Cr3Si-type Mo3Al; LAK; DOS within ~0.4 eV of E_F: 0.414 states/eV per atom
Ba2AgIrS4 (C2/m), 1/1 superlattice; r2SCAN; mass per unit volume: 5.639 g/cm³; average distance from each atom to its closest neighbor: 2.575 Å; a: 10.82 Å; lattice constant b: 6.890 Å; c lattice constant: 5.564 Å; lattice angle β of the conventional cell: 93.19 deg